First-principles data

formula & symmetry & method & mean electron effective mass [m_e] \\
\hline
Ta₂SbAsO₁₀ & P-4 & DFT-LDA & 0.54 \\